Task: estimate the r2SCAN+rVV10 shifted to the HSE06 gap result for trigonal K₂SnAs₂Se₆ in P3̄.
Answer: RI (long-wavelength limit) 2.71, ε_inf 7.32, refractive index at 589 nm 2.98, Δn(λ → ∞) 0.475, birefringence at a wavelength of 589 nm 0.626 and direct absorption onset at α = 1 μm⁻¹ 1.69 eV

Q: What does r2SCAN meta-GGA give for tetragonal MnCoRh₄Ga₂ in P4/mmm?
A: The magnetization is 0.86 T and the spin polarization ratio at the Fermi level is -28 %.

Q: What does r2SCAN meta-GGA give for orthorhombic MnCu₄Ga in Cmmm?
A: The Mn 3d partial density of states at the Fermi level per eV per Mn atom is 0.36, the Cu 3d partial density of states at the Fermi level per eV per Cu atom is 0.080, the Ga 4s partial density of states at the Fermi level per eV per Ga atom is 0.059 and the Ga 4p partial density of states at the Fermi level per eV per Ga atom is 0.37.

Task: estimate the r2SCAN meta-GGA result for tetragonal AlIrO₄ in I4₁md.
Answer: d ln M/d ln V 13.7 and bulk modulus 249 GPa

Q: What does r2SCAN meta-GGA give for orthorhombic RhPdAuSn in Pmmm?
A: The C_abs/V of a small sphere in water (400–700 nm) is 15 μm²/μm³ and the C_abs/V of a small sphere in water (700–1350 nm) is 4.0 μm²/μm³.

Q: What does r2SCAN meta-GGA give for Ta3O8 in Pmma?
A: The magnetization is 0.079 T and the spin polarization ratio at the Fermi level is -87 %.

Task: estimate the r2SCAN+rVV10 result for triclinic C₂₁H₄₄LiN₃Si₂ in P1.
Answer: H 1s PDOS per atom integrated over occupied states 0.7 and centroid of the occupied H 1s PDOS (E_VBM = 0) -5.33 eV

Task: estimate the r2SCAN shifted to the HSE06 gap result for trigonal LiRaCuF₆ in P312.
Answer: RI (long-wavelength limit) 1.56, ε_inf 2.43, refractive index at 589 nm 1.59, Δn(λ → ∞) 0.010, birefringence at a wavelength of 589 nm 0.011 and Abbe number 26